First-principles data

Compound & Space group & Method & Result \\
\hline
Rb2KAsBr6 & Fm-3m & r²SCAN+rVV10 & highest-frequency Br NQR line 101 MHz \\
cubic ordered SrZr$_{0.5}$Ti$_{0.5}$O$_3$ & No. 225 & r2SCAN & highest-frequency O NQR line 0.057 MHz \\